Simulation summary

orthorhombic Sn₅Ge₁₁ (Pmm2), Ga dopant on a Sn site (site 1 of 3), 1 of 10 replaced
functional: r²SCAN
density of states within about 0.4 eV of the Fermi energy: 0.110 states/eV per atom

HfSnS₂Se₂, two-dimensional (2D) nanosheet
functional: rev-vdW-DF2
remark: doubtful
density of states within about 0.4 eV of the Fermi energy: 0.175 states/eV per atom

MgAl2 (Cmcm), Cd substituting for Al (next to 6 Al and 6 Mg), 1 in 24
functional: PBE
density of states within about 0.4 eV of the Fermi energy: 0.418 states/eV per atom

alpha-Sn (Fd-3m), Si substituting for Sn, 1 in 32
functional: optB88-vdW
remark: doubtful
density of states within about 0.4 eV of the Fermi energy: 0.102 states/eV per atom

hexagonal TaNbS₂Te₂ (P6̄m2), neutral Te-on-Nb antisite, supercell of 24 atoms
functional: PBE+D3(BJ)
density of states within about 0.4 eV of the Fermi energy: 0.628 states/eV per atom

tetragonal PtNiSiGe (P4mm)
functional: PBEsol
remark: doubtful: the average over energy may be far from the value at the Fermi level itself, and can even change the other way
density of states within about 0.4 eV of the Fermi energy: 0.264 states/eV per atom

trigonal Ti₃Ta₃Al₂C₄ (P3m1), Ag dopant on a Ti site (site 3 of 3), 16.7% Ag substitution
functional: r2SCAN+D3(BJ)-ATM
density of states within about 0.4 eV of the Fermi energy: 0.327 states/eV per atom

trigonal WMoN₂ (P3m1)
functional: r²SCAN
density of states within about 0.4 eV of the Fermi energy: 0.360 states/eV per atom

1T-platinum(IV) selenide (P3̄m1), neutral vacancy on the Se sublattice, +1.6% biaxial strain in the (0001) plane, 27-atom supercell
functional: PBE
density of states within about 0.4 eV of the Fermi energy: 0.354 states/eV per atom

monoclinic Sn₂TeS₂Se (Cm)
functional: PW91
density of states within about 0.4 eV of the Fermi energy: 0.174 states/eV per atom

orthorhombic Sn₂Si₃CGe₄ (Imm2)
functional: PBE
density of states within about 0.4 eV of the Fermi energy: 0.146 states/eV per atom

triclinic elemental rubidium (Rb) (P1), neutral vacancy (site 2 of 8), supercell of 24 atoms
functional: r²SCAN
density of states within about 0.4 eV of the Fermi energy: 0.845 states/eV per atom

cubic YHg (Pm3̄m), neutral Hg self-interstitial, supercell of 32 atoms
functional: PBEsol
density of states within about 0.4 eV of the Fermi energy: 0.842 states/eV per atom

NaCl-type tin monophosphide, neutral interstitial H, supercell of 32 atoms
functional: PBE
density of states within about 0.4 eV of the Fermi energy: 0.341 states/eV per atom

CsCl-type ruthenium monoaluminide, neutral vacancy on the Ru sublattice, supercell of 32 atoms
functional: LDA
density of states within about 0.4 eV of the Fermi energy: 0.718 states/eV per atom

CrTaSe4 (P-6m2)
functional: PBEsol
remark: doubtful
density of states within about 0.4 eV of the Fermi energy: 0.476 states/eV per atom

trigonal CoAgCu₂Al₆ (P3m1), neutral Co-on-Cu antisite (next to 8 Al and 3 Co), supercell of 30 atoms
functional: TPSS
density of states within about 0.4 eV of the Fermi energy: 0.244 states/eV per atom

4H-metallic silver, Co substitutional (site 1 of 2), 1 of 36 replaced
functional: LDA
remark: doubtful
density of states within about 0.4 eV of the Fermi energy: 0.372 states/eV per atom
spin polarisation near the Fermi level: -23.37 %

monoclinic Hf₂Zr₃N₅ (C2/m), neutral interstitial H, supercell of 30 atoms
functional: PBEsol
density of states within about 0.4 eV of the Fermi energy: 0.304 states/eV per atom

tetragonal Ag₃Al₄ (I4/mmm), Cu dopant on an Ag site (next to 12 Ag), 1 of 15 replaced
functional: r²SCAN
density of states within about 0.4 eV of the Fermi energy: 0.286 states/eV per atom

rhombohedral Co₃NiSi₄ (R3), Al dopant on a Si site (next to 6 Co, 1 Ni and 6 Si), 12.5% Al substitution
functional: r²SCAN
density of states within about 0.4 eV of the Fermi energy: 0.279 states/eV per atom

orthorhombic MnIrSi (Pnma)
functional: r2SCAN+rVV10
density of states within about 0.4 eV of the Fermi energy: 0.323 states/eV per atom
spin polarisation near the Fermi level: -13.66 %
largest local spin magnetic moment μ_spin: 3.599 Bohr magnetons
experiment: ordered moment = 3.8 μB (for Mn, non-collinear cycloidal magnetic structure, neutron scattering)

cubic Hf₄CN₃ (Pm3̄m)
functional: PBE
density of states within about 0.4 eV of the Fermi energy: 0.286 states/eV per atom

tetragonal Fe2As (P4/nmm), Ge substituting for As, 12.5% Ge
functional: PBE
density of states within about 0.4 eV of the Fermi energy: 0.966 states/eV per atom
spin polarisation near the Fermi level: -52.79 %
cell spin magnetic moment: 27.58 Bohr magnetons
largest local spin magnetic moment μ_spin: 2.581 Bohr magnetons

trigonal PdPtTe₂Se₂ (P3m1), neutral vacancy on the Se sublattice (next to 3 Pt), supercell of 24 atoms
functional: PBE
density of states within about 0.4 eV of the Fermi energy: 0.406 states/eV per atom

trigonal Pd₂AuInSn (P3m1)
functional: LDA
density of states within about 0.4 eV of the Fermi energy: 0.415 states/eV per atom

cubic Mg₃Pt₂Al (Fd3̄m), Cu dopant on a Pt site, 1 of 8 replaced
functional: PBE
density of states within about 0.4 eV of the Fermi energy: 0.361 states/eV per atom

tetragonal ditantalum silicide (Ta₂Si) (I4/mcm)
functional: PBEsol
density of states within about 0.4 eV of the Fermi energy: 0.591 states/eV per atom

TaNbC (P31m)
functional: r²SCAN
density of states within about 0.4 eV of the Fermi energy: 0.388 states/eV per atom

TaMoS4, Sb substituting for Mo in a sheet, 16.7% Sb
functional: PBEsol
density of states within about 0.4 eV of the Fermi energy: 0.321 states/eV per atom

tetragonal Nb₅Te₄ (I4/m), neutral Te self-interstitial, supercell of 27 atoms
functional: PBE
density of states within about 0.4 eV of the Fermi energy: 0.619 states/eV per atom

orthorhombic Ti₂TaNbAl₁₂ (Pmmm), neutral Ta-on-Ti antisite, supercell of 32 atoms
functional: r²SCAN
density of states within about 0.4 eV of the Fermi energy: 0.260 states/eV per atom